DFT results

Within r2SCAN, interstitial F at the coincidence interface of tetragonal MoSi2(110) with N-terminated wurtzite AlN(000-1) (ground-state interstitial site, one solute per 0.71 nm² of interface, 4:9 surface-cell match, rotation angle 0.1°, AlN under -2.8% and -3.1% in-plane strain) (remark: not checked against measurements; an idealized interface, with no sites tried inside the AlN) is found to have a ΔE for moving the solute from an interstitial site in bulk MoSi2 to the segregation site (negative = downhill) of -5.64 eV.